Calculated properties

Compound; Space group; Case; Theory; Remark; Result
MoRh2Pt; Pmm2, no. 25; +2.25% [010] uniaxial strain, lateral dimensions fixed; TPSS; -; "DOS near EF (about ±0.2 eV) 1.111 states/eV per atom; mean magnitude of the group velocity on the Fermi surface 3.468 10⁵ m/s"
TiTaRe3; Fmm2; -; r2SCAN+rVV10; -; DOS near EF (about ±0.2 eV) 0.553 states/eV per atom
Y4CdAuZn2; Pmm2, no. 25; -; PBEsol; -; DOS near EF (about ±0.2 eV) 0.905 states/eV per atom
NbV2Si; Ama2, no. 40; under biaxial strain of +1% in the (100) plane; LDA; -; DOS near EF (about ±0.2 eV) 1.476 states/eV per atom
Hf2IrSi2; P4/mbm, no. 127; -; rSCAN; -; DOS near EF (about ±0.2 eV) 0.378 states/eV per atom
CdSn2Se3; I4/mmm, no. 139; -; TASK; -; DOS near EF (about ±0.2 eV) 0.038 states/eV per atom
Co2O3; Cmcm; -; LDA; not the ground state; "DOS near EF (about ±0.2 eV) 1.156 states/eV per atom; spin polarization around the Fermi energy -34.53 %; maximum spin magnetic moment on a single atom 2.452 μ_B"
RuGaCl6; R-3, no. 148; -; PBEsol; -; "DOS near EF (about ±0.2 eV) 0.553 states/eV per atom; spin polarization around the Fermi energy -57.80 %; arithmetic mean of the Voigt and Reuss shear moduli 28.56 GPa; Hill-averaged Young's modulus 70.07 GPa; c11 71.08 GPa; c12 16.04 GPa"
Rh4LiGaGe2; P4/mmm, no. 123; cell parameters taken from Co4LiGaGe2; vdW-DF3-opt2; -; DOS near EF (about ±0.2 eV) 0.333 states/eV per atom
Zr4C2TeSe; P-6m2, no. 187; -; r²SCAN; -; "DOS near EF (about ±0.2 eV) 0.211 states/eV per atom; arithmetic mean of the Voigt and Reuss shear moduli 103.7 GPa; Hill-averaged Young's modulus 252.8 GPa; c11 270.5 GPa; c12 79.60 GPa; c13 90.58 GPa"
PdTlSe; C2/m; -; PBEsol; doubtful: it relaxed to a cell whose proportions differ from the given one's by over 8%; DOS near EF (about ±0.2 eV) 0.267 states/eV per atom
Nb3Mn2Ag; P4/mmm, no. 123; -; PBEsol; -; "DOS near EF (about ±0.2 eV) 0.690 states/eV per atom; arithmetic mean of the Voigt and Reuss shear moduli 73.42 GPa; Hill-averaged Young's modulus 195.4 GPa; c11 340.5 GPa; c12 125.9 GPa; c13 135.7 GPa"
Mg4GaSn5; P4/mmm; -; optB88-vdW; -; DOS near EF (about ±0.2 eV) 0.414 states/eV per atom
Nb2Ti3Mo4; P-3m1, no. 164; -; AM05; -; DOS near EF (about ±0.2 eV) 1.084 states/eV per atom
Ni3Au2Zn3; P-4m2, no. 115; +0.75% strain applied along the [001] axis; r²SCAN; -; "DOS near EF (about ±0.2 eV) 0.382 states/eV per atom; elastic strain energy 0.233 meV per atom; stress along the uniaxial loading direction (positive for tension) 0.682 GPa"
Y4Zn3Ga; R-3m, no. 166; at a pressure of 3 GPa; r²SCAN; -; DOS near EF (about ±0.2 eV) 0.778 states/eV per atom
GdNi4In; F-43m, no. 216; cell parameters taken from UNi4In; PBEsol+U; -; "DOS near EF (about ±0.2 eV) 0.665 states/eV per atom; spin polarization around the Fermi energy 7.86 %; maximum spin magnetic moment on a single atom 7.038 μ_B"
Hf6FeGa2; P-62m; at 8 GPa; rMS-RPBEl; -; DOS near EF (about ±0.2 eV) 1.008 states/eV per atom
Pd4Al; I4/m, no. 87; -; AM05; -; DOS near EF (about ±0.2 eV) 0.606 states/eV per atom
MgSc3Au2; P4/mmm; -; TM; -; DOS near EF (about ±0.2 eV) 0.903 states/eV per atom
Pb2HgSTe2; I4/mmm, no. 139; -; AM05; -; DOS near EF (about ±0.2 eV) 0.058 states/eV per atom
Fe2PtAu3Ir2; Pmmm; -0.8% biaxial strain in the (010) plane; r²SCAN; -; "DOS near EF (about ±0.2 eV) 0.690 states/eV per atom; spin polarization around the Fermi energy -52.03 %; maximum spin magnetic moment on a single atom 3.428 μ_B"
Ir5Cu; P4/mmm; -; r²SCAN; -; "DOS near EF (about ±0.2 eV) 0.894 states/eV per atom; arithmetic mean of the Voigt and Reuss shear moduli 180.2 GPa; Hill-averaged Young's modulus 454.9 GPa; c11 623.8 GPa; c12 165.7 GPa; c13 221.8 GPa"
Ti3MoCo2; P-3m1, no. 164; -; r²SCAN; -; DOS near EF (about ±0.2 eV) 0.484 states/eV per atom